Computed values

formula & space group & method & result \\
\hline
C$_{10}$H$_{19}$NO & P2$_1$, No. 4 & r²SCAN+rVV10 shifted to the HSE06 gap & static refractive index n(0) 1.60; ε$_{inf}$ 2.57; real part of the complex refractive index at 589 nm 1.62; long-wavelength Δn 0.057; 589 nm birefringence 0.061; Abbe value 64 \\
Ag2 Hg2 S6 U1 & C2/m, No. 12 & r²SCAN+rVV10 & Bader volume averaged over Ag sites 18.5 Å3; Bader volume averaged over Hg sites 22.6 Å3; Bader volume averaged over U sites 17.5 Å3; Bader volume averaged over S sites 25.4 Å3 \\
Cr1 Rb3 Sc2 Te6 & C2/m, No. 12 & r²SCAN+rVV10 & occupied Te 5s band centre relative to the VBM -10.59 eV; per-atom electron population of the occupied Te(5p) states 4.8; occupied Te 5p band centre relative to the VBM -2.20 eV \\
MgMn4O8 & R-3m & HSE06 & theoretical band-gap energy 2.17 eV \\
B4 Mg1 Y1 & Pbam, No. 55 & r2SCAN & theoretical band-gap energy 0.00 eV \\
I8 Mg1 V3 & C2/m, No. 12 & r²SCAN+U+rVV10 & magnitude of the V spin magnetic moment with spin-orbit coupling 2.70 μ_B \\
Hf1 Ni1 P1 & Pnma, No. 62 & r2SCAN & reflectance at 450 nm 44 %; reflectance at 550 nm 48 %; reflectance at 633 nm 52 %; reflectance at 650 nm 52 % \\
Mg4 N4 Zr1 & P$\bar{1}$, No. 2 & HSE06 & theoretical smallest direct band-gap energy E$_g$,dir 2.54 eV; theoretical SOC-corrected band gap 2.41 eV \\